Crystal, Symmetry, System, Method, Average net Bader charge of 3 germanium atoms at a distance of 3.0 Å from the defect centre [e], Average net Bader charge of 3 germanium atoms at a distance of 3.2 Å from the defect centre [e], Average net Bader charge of 5 germanium atoms at a distance of 4.1 Å from the defect centre [e], Average net Bader charge of 3 germanium atoms at a distance of 5.0 Å from the defect centre [e]
diamond-cubic Ge, Fd-3m, "In on Ge's site next to P on Ge's site, at the measured lattice, charge 0", r2SCAN meta-GGA, 0.17, -0.13, 0.00, 0.00